## CH3C(CH)CH3* dissociation to CH3C(C)CH3* + H* on the RuAl(110) surface exposing both Al and Ru
harmonic transition-state theory on rev-vdW-DF2 results
remark: this method missed its lab check on barriers
log₁₀ of the forward rate constant k_f (s⁻¹) at 200 °C: 11.8
log₁₀ of the forward rate constant k_f (s⁻¹) at 300 °C: 12.2
log₁₀ of the forward rate constant k_f (s⁻¹) at 400 °C: 12.4
log10 of the reverse rate coefficient in s⁻¹ per surface site at 300 °C, for unit coverages of the reacting species: 5.8

## MoO2(acac)2* → MoO(acac)2* + O* on Mo(110), B precoverage 24.0 nm⁻², 1.75 nm² cell, acac: acetylacetonate
harmonic transition-state theory on optB88-vdW//rev-vdW-DF2 results
remark: the same calculation in rev-vdW-DF2 missed its lab check on clean surfaces' barriers; a ligand has nearly left the adsorbed molecule; the barrier may be too high, as the path starts above the reactants' lowest state; the search may have missed a lower arrangement of the layer; may be too fast, as any rise to the separated fragments isn't counted
log₁₀ of the forward rate constant k_f (s⁻¹) at 200 °C: -2.6
log₁₀ of the forward rate constant k_f (s⁻¹) at 300 °C: 0.0
log₁₀ of the forward rate constant k_f (s⁻¹) at 400 °C: 1.9

## reaction H2O* → OH* + H* on Rh(211) precovered with 1.7 hfac per nm², 1.78 nm² cell, hfac: hexafluoroacetylacetonate
harmonic transition-state theory on optB88-vdW//rev-vdW-DF2 results
remark: the same calculation in rev-vdW-DF2 missed its lab check on clean surfaces' barriers; the layer rearranges into a lower form than its reference; the layer has a lower arrangement that the search missed; counts from the reactant's rearranged layer; the search may have missed a lower arrangement of the layer
log₁₀ of the forward rate constant k_f (s⁻¹) at 200 °C: 3.1
log₁₀ of the forward rate constant k_f (s⁻¹) at 300 °C: 4.8
log₁₀ of the forward rate constant k_f (s⁻¹) at 400 °C: 6.1

## surface reaction SiHI2(ads) → SiHI(ads) + I(ads) on ScSi(010) with mixed Sc/Si termination (c < a < b)
harmonic transition-state theory on r2SCAN+rVV10//rev-vdW-DF2 results
remark: the same calculation in rev-vdW-DF2 missed its lab check on barriers; the saddle has no imaginary mode on a rigid slab; a reactant or product has no intact minimum; further bonds break past the saddle
log₁₀ of the forward rate constant k_f (s⁻¹) at 200 °C: 12.2
log₁₀ of the forward rate constant k_f (s⁻¹) at 300 °C: 12.2
log₁₀ of the forward rate constant k_f (s⁻¹) at 400 °C: 12.2

## reaction HfCpNCl2* → HfCpNCl* + Cl* on Hf/N-terminated HfN(100)
harmonic transition-state theory on r2SCAN+rVV10//rev-vdW-DF2 results
remark: the same calculation in rev-vdW-DF2 missed its lab check on barriers
log₁₀ of the forward rate constant k_f (s⁻¹) at 200 °C: 11.4
log₁₀ of the forward rate constant k_f (s⁻¹) at 300 °C: 11.6
log₁₀ of the forward rate constant k_f (s⁻¹) at 400 °C: 11.7
log10 of the reverse rate coefficient in s⁻¹ per surface site at 300 °C, for unit coverages of the reacting species: 8.5

## the reaction NbF5* → NbF4* + F* on Si-terminated NbSi2(10-12) precovered with 9.8 H per nm², 1.53 nm² cell
harmonic transition-state theory on r2SCAN+rVV10//rev-vdW-DF2 results
remark: the same calculation in rev-vdW-DF2 missed its lab check on clean surfaces' barriers; it may split as it lands; the layer rearranges into a higher form than its reference, and a lower one may exist; may be too fast, as any rise to the separated fragments isn't counted
log₁₀ of the forward rate constant k_f (s⁻¹) at 200 °C: 7.4
log₁₀ of the forward rate constant k_f (s⁻¹) at 300 °C: 8.1
log₁₀ of the forward rate constant k_f (s⁻¹) at 400 °C: 8.6

## elementary step Al(CH3)3* → Al(CH3)2* + CH3* over Al/Cu-terminated CuAl2(101) (θ phase)
harmonic transition-state theory on rev-vdW-DF2 results
remark: this method missed its lab check on barriers; it probably has a faster way to split
log₁₀ of the forward rate constant k_f (s⁻¹) at 200 °C: 12.6
log₁₀ of the forward rate constant k_f (s⁻¹) at 300 °C: 12.6
log₁₀ of the forward rate constant k_f (s⁻¹) at 400 °C: 12.7
log10 of the reverse rate coefficient in s⁻¹ per surface site at 300 °C, for unit coverages of the reacting species: 8.5
log10 of the reaction probability per gas-surface collision at 300 °C: 0.0

## the reaction CH2* → CH* + H* on Si-terminated HfSi(210) (axes b < c < a)
harmonic transition-state theory on r2SCAN+rVV10//rev-vdW-DF2 results
remark: the same calculation in rev-vdW-DF2 missed its lab check on barriers
log₁₀ of the forward rate constant k_f (s⁻¹) at 200 °C: 2.9
log₁₀ of the forward rate constant k_f (s⁻¹) at 300 °C: 4.7
log₁₀ of the forward rate constant k_f (s⁻¹) at 400 °C: 6.0
log10 of the reverse rate coefficient in s⁻¹ per surface site at 300 °C, for unit coverages of the reacting species: 6.4

## dissociation of adsorbed CH3O into adsorbed CH3 and O on Ir(100)
harmonic transition-state theory on optB88-vdW//rev-vdW-DF2 results
remark: the same calculation in rev-vdW-DF2 missed its lab check on barriers
log₁₀ of the forward rate constant k_f (s⁻¹) at 200 °C: -3.6
log₁₀ of the forward rate constant k_f (s⁻¹) at 300 °C: -0.6
log₁₀ of the forward rate constant k_f (s⁻¹) at 400 °C: 1.5
log10 of the reverse rate coefficient in s⁻¹ per surface site at 300 °C, for unit coverages of the reacting species: -2.5

## SiHCl3(ads) → SiCl3(ads) + H(ads) on TaSi2(10-12) (Si termination, Si precoverage 7.9 nm⁻²), 1.53 nm² cell
harmonic transition-state theory on rev-vdW-DF2 results
remark: this method missed its lab check on clean surfaces' barriers
log₁₀ of the forward rate constant k_f (s⁻¹) at 200 °C: 5.6
log₁₀ of the forward rate constant k_f (s⁻¹) at 300 °C: 6.7
log₁₀ of the forward rate constant k_f (s⁻¹) at 400 °C: 7.4
log10 of the reverse rate coefficient in s⁻¹ per surface site at 300 °C, for unit coverages of the reacting species: 5.8
log10 of the reaction probability per gas-surface collision at 300 °C: -5.3

## reaction Ni(CH2CHCH2)(Cp)* → Ni(CH2CHCH2)* + (Cp)* on Ni/Si-terminated NiSi(111) precovered with 2.6 Si per nm², 1.16 nm² cell
harmonic transition-state theory on r2SCAN+rVV10//rev-vdW-DF2 results
remark: the same calculation in rev-vdW-DF2 missed its lab check on clean surfaces' barriers; DFT didn't follow the whole path; may be too fast, as any rise to the separated fragments isn't counted
log₁₀ of the forward rate constant k_f (s⁻¹) at 200 °C: 1.6
log₁₀ of the forward rate constant k_f (s⁻¹) at 300 °C: 3.6
log₁₀ of the forward rate constant k_f (s⁻¹) at 400 °C: 5.1

## the reaction CH3OH* → CH3* + OH* on Mo/Si-terminated tetragonal MoSi2(110)
harmonic transition-state theory on optB88-vdW//rev-vdW-DF2 results
remark: the same calculation in rev-vdW-DF2 missed its lab check on barriers
log₁₀ of the forward rate constant k_f (s⁻¹) at 200 °C: -1.6
log₁₀ of the forward rate constant k_f (s⁻¹) at 300 °C: 1.1
log₁₀ of the forward rate constant k_f (s⁻¹) at 400 °C: 3.0
log10 of the reverse rate coefficient in s⁻¹ per surface site at 300 °C, for unit coverages of the reacting species: -5.1
log10 of the reaction probability per gas-surface collision at 300 °C: -7.7

## step in which adsorbed Al(C2H5)2 and adsorbed Ti(CH3)Cl3 react to give adsorbed Al(C2H5)2Cl and adsorbed Ti(CH3)Cl2 on Al-terminated Al3Ti(110)
harmonic transition-state theory on optB88-vdW//rev-vdW-DF2 results
remark: the same calculation in rev-vdW-DF2 missed its lab check on barriers; further bonds break past the saddle
log10 of the forward rate constant in s⁻¹ at 200 °C, per site at unit coverages: 7.0
log10 of the forward rate constant in s⁻¹ at 300 °C, per site at unit coverages: 8.0
log10 of the forward rate constant in s⁻¹ at 400 °C, per site at unit coverages: 8.7
log10 of the reverse rate coefficient in s⁻¹ per surface site at 300 °C, for unit coverages of the reacting species: 10.6

## reaction H2* → 2 H* on Ni-terminated δ-Ni2Si(100) (axes b < a < c) precovered with 5.7 SiCl per nm², 1.05 nm² cell
harmonic transition-state theory on r2SCAN+rVV10//rev-vdW-DF2 results
remark: the same calculation in rev-vdW-DF2 missed its lab check on clean surfaces' barriers
log₁₀ of the forward rate constant k_f (s⁻¹) at 200 °C: 12.4
log₁₀ of the forward rate constant k_f (s⁻¹) at 300 °C: 12.5
log₁₀ of the forward rate constant k_f (s⁻¹) at 400 °C: 12.6
log10 of the reverse rate coefficient in s⁻¹ per surface site at 300 °C, for unit coverages of the reacting species: 10.4
log10(reaction probability per collision from the gas) at 300 °C, site blocking by the layer ignored: -0.1

## on Ru(0001), the step Ru(cyclo-CCHCHCHCH)(CH3)(CO)2(a) → Ru(CH3)(CO)2(a) + cyclo-CCHCHCHCH(a)
harmonic transition-state theory on optB88-vdW//rev-vdW-DF2 results
remark: the same calculation in rev-vdW-DF2 missed its lab check on barriers; a ligand is bound by another atom than usual; an adsorbate's ring lies on the surface, and has nearly left its metal
log₁₀ of the forward rate constant k_f (s⁻¹) at 200 °C: 2.6
log₁₀ of the forward rate constant k_f (s⁻¹) at 300 °C: 4.4
log₁₀ of the forward rate constant k_f (s⁻¹) at 400 °C: 5.7

## reaction SiH3N(CH3)2* → N(CH3)2* + SiH3* on Si-terminated C54-TiSi2(111) precovered with 3.7 N(CH3)2 per nm², 1.36 nm² cell
harmonic transition-state theory on r2SCAN+rVV10//rev-vdW-DF2 results
remark: the same calculation in rev-vdW-DF2 missed its lab check on clean surfaces' barriers; an adsorbed state may be short-lived; it may split as it lands; the layer rearranges into a higher form than its reference, and a lower one may exist; the barrier may be far too high, as the top wasn't joined to the reactant; no saddle, as the path falls straight to the products; may be too fast, as any rise to the separated fragments isn't counted
log₁₀ of the forward rate constant k_f (s⁻¹) at 200 °C: -2.3
log₁₀ of the forward rate constant k_f (s⁻¹) at 300 °C: -0.2
log₁₀ of the forward rate constant k_f (s⁻¹) at 400 °C: 1.2

## dissociation of adsorbed Al(CH2CHCH2)(N(CH3)2) into adsorbed Al(CH2CHCH2) and adsorbed N(CH3)2 on Al-terminated NiAl(100)
harmonic transition-state theory on rev-vdW-DF2 results
remark: this method missed its lab check on barriers
log₁₀ of the forward rate constant k_f (s⁻¹) at 200 °C: 4.7
log₁₀ of the forward rate constant k_f (s⁻¹) at 300 °C: 6.2
log₁₀ of the forward rate constant k_f (s⁻¹) at 400 °C: 7.2
log10 of the reverse rate coefficient in s⁻¹ per surface site at 300 °C, for unit coverages of the reacting species: 5.9

## cyclo[CH(SiCl3)CHCHCHCH](ads) → Cp(ads) + SiCl3(ads) on Si-terminated ZrSi2(021), axes c < a < b
harmonic transition-state theory on rev-vdW-DF2 results
remark: this method missed its lab check on barriers
log₁₀ of the forward rate constant k_f (s⁻¹) at 200 °C: -2.5
log₁₀ of the forward rate constant k_f (s⁻¹) at 300 °C: 0.5
log₁₀ of the forward rate constant k_f (s⁻¹) at 400 °C: 2.6
log10 of the reverse rate coefficient in s⁻¹ per surface site at 300 °C, for unit coverages of the reacting species: -5.0
log10 of the reaction probability per gas-surface collision at 300 °C: -6.0

## the reaction CCHCHCHO* → CCHCHCO* + H* on Pt(111)
harmonic transition-state theory on rev-vdW-DF2 results
remark: this method missed its lab check on barriers
log₁₀ of the forward rate constant k_f (s⁻¹) at 200 °C: 9.7
log₁₀ of the forward rate constant k_f (s⁻¹) at 300 °C: 10.3
log₁₀ of the forward rate constant k_f (s⁻¹) at 400 °C: 10.8
log10 of the reverse rate coefficient in s⁻¹ per surface site at 300 °C, for unit coverages of the reacting species: 4.4

## the reaction Co(tmeda)Cl2* → CoCl2* + tmeda* on Co/Si-terminated CoSi(100) precovered with 6.4 Cl per nm², 1.56 nm² cell, tmeda: tetramethylethylenediamine
harmonic transition-state theory on RPBE//rev-vdW-DF2 results
remark: the barrier may be far too high, as the path may not begin at the reactant's lowest pose; only an estimate, as no saddle converged; may be too fast, as any rise to the separated fragments isn't counted; the reactant is unbound in this method, so this means little
log₁₀ of the forward rate constant k_f (s⁻¹) at 200 °C: 4.5
log₁₀ of the forward rate constant k_f (s⁻¹) at 300 °C: 6.0
log₁₀ of the forward rate constant k_f (s⁻¹) at 400 °C: 7.1

## reaction NH* → H* + N* on Al/Co-terminated CoAl(110) precovered with 6.6 Al(CH3) per nm², 0.91 nm² cell
harmonic transition-state theory on optB88-vdW//rev-vdW-DF2 results
remark: the same calculation in rev-vdW-DF2 missed its lab check on clean surfaces' barriers; an adsorbed state may be short-lived; the barrier may be too high, as the path starts above the reactants' lowest state; the layer rearranges into a higher form than its reference, and a lower one may exist
log₁₀ of the forward rate constant k_f (s⁻¹) at 200 °C: -5.7
log₁₀ of the forward rate constant k_f (s⁻¹) at 300 °C: -2.3
log₁₀ of the forward rate constant k_f (s⁻¹) at 400 °C: 0.1

## the reaction Si3H8* → SiH3SiH2* + SiH3* on Si/Ti-terminated Ti5Si3(0001)
harmonic transition-state theory on RPBE//rev-vdW-DF2 results
remark: the program warned about an electronic state; it probably has a faster way to split; no saddle, as the path falls straight to the products
log₁₀ of the forward rate constant k_f (s⁻¹) at 200 °C: 9.6
log₁₀ of the forward rate constant k_f (s⁻¹) at 300 °C: 9.9
log₁₀ of the forward rate constant k_f (s⁻¹) at 400 °C: 10.2
log10 of the reverse rate coefficient in s⁻¹ per surface site at 300 °C, for unit coverages of the reacting species: -3.6
log10 of the reaction probability per gas-surface collision at 300 °C: 0.0

## the reaction Ta((CH3)3CN)(N(CH3)2)3(NH3)* → Ta((CH3)3CN)(N(CH3)2)3(NH2)* + H* on N-terminated ε-TaN(10-11)
harmonic transition-state theory on r2SCAN+rVV10//rev-vdW-DF2 results
remark: the same calculation in rev-vdW-DF2 missed its lab check on barriers; a pose with a barely broken bond is lower; further bonds break past the saddle
log₁₀ of the forward rate constant k_f (s⁻¹) at 200 °C: 10.6
log₁₀ of the forward rate constant k_f (s⁻¹) at 300 °C: 11.1
log₁₀ of the forward rate constant k_f (s⁻¹) at 400 °C: 11.4

## the reaction NH* → H* + N* on Al-terminated Ni2Al3(10-11)
harmonic transition-state theory on rev-vdW-DF2 results
remark: this method missed its lab check on barriers
log₁₀ of the forward rate constant k_f (s⁻¹) at 200 °C: -0.1
log₁₀ of the forward rate constant k_f (s⁻¹) at 300 °C: 2.3
log₁₀ of the forward rate constant k_f (s⁻¹) at 400 °C: 3.9
log10 of the reverse rate coefficient in s⁻¹ per surface site at 300 °C, for unit coverages of the reacting species: -2.8

## the reaction Mo(NH2)(HI)I2* → Mo(NH2)I2* + HI* on Mo/N-terminated β-Mo2N(001)
harmonic transition-state theory on optB88-vdW//rev-vdW-DF2 results
remark: the same calculation in rev-vdW-DF2 missed its lab check on barriers; close to its periodic image, so may depend on the cell's size
log₁₀ of the forward rate constant k_f (s⁻¹) at 200 °C: 10.3
log₁₀ of the forward rate constant k_f (s⁻¹) at 300 °C: 10.8
log₁₀ of the forward rate constant k_f (s⁻¹) at 400 °C: 11.2

## SiHCl3* → SiHCl2* + Cl* on the Si-terminated NiSi2(111) surface with 7.8 CO/nm² preadsorbed, 1.15 nm² cell
harmonic transition-state theory on r2SCAN+rVV10//rev-vdW-DF2 results
remark: the same calculation in rev-vdW-DF2 missed its lab check on clean surfaces' barriers; the surface itself rearranges; the layer rearranges into a lower form than its reference; the layer has a lower arrangement that the search missed; counts from the reactant's rearranged layer; the top may be too high, as its layer is in a higher form than the reactant's; the layer is metastable; the barrier may be too low, as DFT didn't follow the whole path
log₁₀ of the forward rate constant k_f (s⁻¹) at 200 °C: -8.7
log₁₀ of the forward rate constant k_f (s⁻¹) at 300 °C: -4.9
log₁₀ of the forward rate constant k_f (s⁻¹) at 400 °C: -2.2

## reaction cyclo[CH(Si)CHCHCHCH]* → (Cp)* + Si* on Co/Si-terminated CoSi2(110)
harmonic transition-state theory on optB88-vdW//rev-vdW-DF2 results
remark: the same calculation in rev-vdW-DF2 missed its lab check on barriers
log₁₀ of the forward rate constant k_f (s⁻¹) at 200 °C: 6.4
log₁₀ of the forward rate constant k_f (s⁻¹) at 300 °C: 7.5
log₁₀ of the forward rate constant k_f (s⁻¹) at 400 °C: 8.3
log10 of the reverse rate coefficient in s⁻¹ per surface site at 300 °C, for unit coverages of the reacting species: 8.3

## SiH3CH3* → SiH2CH3* + H* on the Si-terminated Mo3Si(110) surface with 7.4 CH3/nm² preadsorbed, 1.35 nm² cell
harmonic transition-state theory on r2SCAN+rVV10//rev-vdW-DF2 results
remark: the same calculation in rev-vdW-DF2 missed its lab check on clean surfaces' barriers; the layer rearranges into a higher form than its reference, and a lower one may exist; the layer has a lower arrangement that the search missed
log₁₀ of the forward rate constant k_f (s⁻¹) at 200 °C: 10.3
log₁₀ of the forward rate constant k_f (s⁻¹) at 300 °C: 10.8
log₁₀ of the forward rate constant k_f (s⁻¹) at 400 °C: 11.2

## formation of IrF5* and F* from IrF6* on the Al/Ir-terminated IrAl(110) slab with CH3CH(CH2)CH3 preadsorbed at a surface density of 2.9 nm⁻², 1.02 nm² cell
harmonic transition-state theory on r2SCAN+rVV10//rev-vdW-DF2 results
remark: the same calculation in rev-vdW-DF2 missed its lab check on clean surfaces' barriers; may be too fast, as any rise to the separated fragments isn't counted
log₁₀ of the forward rate constant k_f (s⁻¹) at 200 °C: 11.0
log₁₀ of the forward rate constant k_f (s⁻¹) at 300 °C: 11.3
log₁₀ of the forward rate constant k_f (s⁻¹) at 400 °C: 11.6

## step Zn(N,N'-dimethylacetamidinate)(C2H5)* → Zn(N,N'-dimethylacetamidinate)* + C2H5* on Ni(111), Me-amd: N,N'-dimethylacetamidinate
harmonic transition-state theory on rev-vdW-DF2 results
remark: this method missed its lab check on barriers; only an estimate, as no saddle converged
log₁₀ of the forward rate constant k_f (s⁻¹) at 200 °C: 6.5
log₁₀ of the forward rate constant k_f (s⁻¹) at 300 °C: 7.6
log₁₀ of the forward rate constant k_f (s⁻¹) at 400 °C: 8.4
log10 of the reverse rate coefficient in s⁻¹ per surface site at 300 °C, for unit coverages of the reacting species: 7.9
log10 of the reaction probability per gas-surface collision at 300 °C: 0.0

## the reaction Rh(acac)2* → Rh(acac)* + acac* on Al/Rh-terminated RhAl(110), acac: acetylacetonate
harmonic transition-state theory on r2SCAN+rVV10//rev-vdW-DF2 results
remark: the same calculation in rev-vdW-DF2 missed its lab check on barriers; the barrier may be too low, as DFT didn't follow the whole path; the barrier may be far too high, as the path may not begin at the reactant's lowest pose
log₁₀ of the forward rate constant k_f (s⁻¹) at 200 °C: 3.5
log₁₀ of the forward rate constant k_f (s⁻¹) at 300 °C: 5.6
log₁₀ of the forward rate constant k_f (s⁻¹) at 400 °C: 7.1
log10 of the reverse rate coefficient in s⁻¹ per surface site at 300 °C, for unit coverages of the reacting species: 2.5

## reaction Cu(dmap)* + H* → Cu* + Hdmap* on Al/Cu-terminated η2-CuAl(001) (axes b < c < a), Hdmap: 1-dimethylamino-2-propanol, dmap: 1-dimethylamino-2-propoxide
harmonic transition-state theory on optB88-vdW//rev-vdW-DF2 results
remark: the same calculation in rev-vdW-DF2 missed its lab check on barriers; the saddle is only one stage's, and another may be higher; DFT didn't follow the whole path
log10 of the forward rate constant in s⁻¹ at 200 °C, per site at unit coverages: -10.9
log10 of the forward rate constant in s⁻¹ at 300 °C, per site at unit coverages: -6.7
log10 of the forward rate constant in s⁻¹ at 400 °C, per site at unit coverages: -3.8
log10 of the reverse rate coefficient in s⁻¹ per surface site at 300 °C, for unit coverages of the reacting species: 5.1